Simulation summary

DFT-r2SCAN run on rhombohedral Fe2 O6 Sc1 Sn1 [R3] finished: spin polarization near the Fermi level = -33.58 %, largest atomic spin magnetic moment = 3.792 Bohr magnetons
DFT-PBEsol run on MgCu2O3 [Pmmn], Cr substituting for Cu, 1 in 16 finished: spin polarization near the Fermi level = 7.24 %, largest atomic spin magnetic moment = 1.848 Bohr magnetons
DFT-r2SCAN run on tetragonal Cr8 V1 [I4/mmm], (100) surface plane, film thickness 4.2 Å (remark: doubtful) finished: spin polarization near the Fermi level = -18.54 %, largest atomic spin magnetic moment = 3.599 Bohr magnetons
optPBE-vdW run on tetragonal Co1 Ni3 Si4 Y2 [P4̄m2] finished: spin polarization near the Fermi level = 0.60 %, largest atomic spin magnetic moment = 0.408 Bohr magnetons